Calculations on an O dangling bond (backed by one Al) near the interface of amorphous Al2O3 on monolayer WSe2 (1.1 Å into the amorphous Al2O3 from interface 2, total charge 0, reaction: O-H → bare O + H on a nearby anion) with r2SCAN+rVV10 (remark: one path at one site in one model; not checked against measurements) yield an energy of the initial state relative to the neutral passivated site alone of 0.18 eV, an energy of the transition state relative to the neutral passivated site alone of 1.11 eV and an energy of the final state relative to the neutral passivated site alone of 0.98 eV.